Computed values

According to HSE06, triclinic Cu3AgPb2Te6 (#1) (+3% strain applied along the [001] axis) has a theoretical band gap of 0.0 eV. According to HSE06, L10 TiRh (+3% strain applied along the [001] axis) has a theoretical band gap of 0.0 eV. Measurements on unstrained TiRh (phase not stated) find a band gap of 0 eV (a metal, no gap). According to HSE06, VTi2Si3C6 (P3m1) (-1% uniaxial strain along [11-20]) has a theoretical band gap of 0.0 eV. According to HSE06, cubic NaScRuH6 (#216) (in the unit cell of NaLaRuH6) has a theoretical direct gap E_g,dir of 3.430 eV. According to PET-OMat-S (machine-learned potential), monoclinic HfRu3Si4 (#6) has a shear modulus (VRH average) of 73.26 GPa, a Hill-averaged Young's modulus of 192.6 GPa, a Hill-averaged Poisson ratio of 0.314, a polycrystalline P-wave velocity of 5.777 km/s, a shear sound speed (polycrystalline) of 3.006 km/s and a θ_D^el of 404.2 K. According to r2SCAN, rhombohedral HgZnO2 (#166) ((10-10)-plane biaxial strain: -2.4%) (remark: doubtful: a label or description may not fit the structure that was computed) has a theoretical band gap of 1.2 eV. At the vdW-DF-C09 level, rhombohedral AgCN (#160) shows an atomic volume of 15 Å3/atom. At the PET-OMat-S (machine-learned potential) level, orthorhombic Ti2Ag3 (#63) shows a shear modulus (VRH average) of 35.76 GPa, a Hill-averaged Young's modulus of 96.42 GPa, a total-energy difference E − E_I4/mmm of -36.00 meV per atom, a Hill-averaged Poisson ratio of 0.348, a polycrystalline P-wave velocity of 4.362 km/s and a shear sound speed (polycrystalline) of 2.105 km/s. At the r2SCAN+D3(BJ) level, triclinic C18H4F4N4S4 (#2) (under 3 GPa pressure) (remark: doubtful) shows an average electron effective mass of 1.48 m₀. At the r2SCAN level, orthorhombic AgNa2AsS4 (#31) shows an average electron effective mass of 0.36 m₀. According to HISS, tetragonal Sc2CoGa (#123) has a net spin moment of 0.3 μB per atom. According to PET-OMat-S (machine-learned potential), AgSbSe (Pnma) has an atomic volume of 30 Å3/atom. At the SevenNet-0 (machine-learned potential) level, cubic TiRhCoTl (#216) shows an atomic volume of 16 Å3/atom. At the r2SCAN level, tetragonal Sr4Rh2Au2CN (#139) shows an E_f of -0.6 eV/atom. According to BLYP, orthorhombic Mn2Cd5Ga (#55) has a theoretical band gap of 0.0 eV. According to optB88-vdW, rhombohedral C4Cl3CoO4Ge (#146) (under 0.5 GPa pressure) has an average electron effective mass of 2.81 m₀. At the PBEsol level, orthorhombic Ti3Ir2PdZnIn2 (#38) shows a D(E) averaged from about 0.2 eV below to about 0.2 eV above E_F of 0.596 states/eV per atom. At the r2SCAN level, tetragonal Sc4ZrN5 (#87) shows an elastic constant C33 of 459.8 GPa, an elastic constant C44 of 177.6 GPa, a Hill-averaged Poisson ratio of 0.191, a polycrystalline P-wave velocity of 9.633 km/s, a shear sound speed (polycrystalline) of 5.954 km/s and a θ_D^el of 866.4 K. According to HSE06, Pb7SiC4 (P3m1) (at 2 GPa) has a D(E) averaged from about 0.4 eV below to about 0.4 eV above E_F of 0.255 states/eV per atom. According to HSE06, MgHg2Be2Te5 (Imm2) has an E_f of -0.4 eV/atom. At the HSE06 level, monoclinic PdAgF4 (#12) shows a D(E) averaged from about 0.2 eV below to about 0.2 eV above E_F of 0.106 states/eV per atom, a shear modulus (VRH average) of 14.04 GPa, a Hill-averaged Young's modulus of 38.50 GPa, a Hill-averaged Poisson ratio of 0.371, a polycrystalline P-wave velocity of 3.627 km/s and a shear sound speed (polycrystalline) of 1.644 km/s. At the HSE06@PBE level, ZrSnSe2S2 (P-4) (+1.6% biaxial strain in the (110) plane) shows a theoretical band gap of 2.0 eV. At the PET-OMAD-S+D3(BJ) (machine-learned potential) level, Rb2ZnSnTe4 (I-42m) shows a lowest ω_opt(Γ) (< 0 if imaginary) of 39.59 1/cm. At the BEEF-vdW level, rhombohedral CeCdPO (#166) shows a net spin moment of 0.2 μB per atom.